Simulation summary

Task: estimate the PBE result for Ba2ZnBiSb (space group Ima2).
Answer: calculated density 5.894 g/cm^3, mean nearest-neighbour (NN) spacing 3.070 Å, lattice parameter a 7.135 Å, unit cell dimension b 14.43 Å, length of lattice vector c 7.341 Å and average distance d_avg from Bi to the 2 nearest atoms 2.887 Å

Q: What does PBEsol give for a slab cut parallel to the (100) plane of Al2GaAs3 (about 8 Å thick ({110} on the underlying cubic axes))?
A: The electron affinity χ is 4.05 eV.

When In (I4/mmm) is measured, the mean surface energy is 0.63 J/m² (generally measured just below melting point).
Q: What does PBEsol give for the (111) surface of In (space group Im-3m) (9.7 Å film)?
A: The surface energy γ is 0.43 J/m2.

Task: estimate the rev-vdW-DF2 result for P substituting for S (site 2 of 4) in TiMoS4 (space group R3m) (1 in 16).
Answer: substitution energy 2.19 eV

Task: estimate the PBE0@PBE result for ordered Sn0.5Ge0.5S2 (space group P2/m).
Answer: calculated minimum direct band gap 2.496 eV

Task: estimate the HSE06 result for Ga substituting for Ge in alpha-quartz GeO2 (space group P3121) (16.7% Ga).
Answer: total spin moment per cell 1 μB

Q: What does PBEsol give for In2Sc5N7 (space group Immm)?
A: The calculated widest gap in the density of states around E_F is 0.844 eV and the calculated energy separation between the highest filled and lowest empty states is 0.844 eV.

Task: estimate the PBE result for a neutral Al interstitial in Mg3Al2N4 (space group C2/c) (36-atom cell).
Answer: calculated widest gap in the density of states around E_F 1.822 eV and calculated energy separation between the highest filled and lowest empty states 0.000 eV

Task: estimate the PBE+D3 result for the (11-20) surface of MgZnTe2 (space group P3m1) (4.4 Å film).
Answer: electron affinity χ 2.70 eV

Task: estimate the r2SCAN result for a neutral Co antisite on the Ge site (Co_{Ge}) in Co7Ti4Ge6 (space group Im-3m) (34-atom cell).
Answer: density of states within about 0.4 eV of the Fermi energy 0.621 states/eV per atom, spin polarisation in the vicinity of the Fermi level 14.55 %, total spin moment per cell 12.57 μB and maximum atom-resolved spin moment 1.846 μB

As measured, MoN (phase not stated) has a formation enthalpy of -17 kcal/mol.
Q: What does PBE give for MoN (molybdenum mononitride) (space group P63/mmc)?
A: The enthalpy of formation is -0.39 eV atom⁻¹.

Q: What does HSE06 give for a (11-20) slab of ordered In0.8Al0.2P0.6As0.4 (space group R3m) (8.4 Å film)?
A: The calculated E_g is 1.89 eV.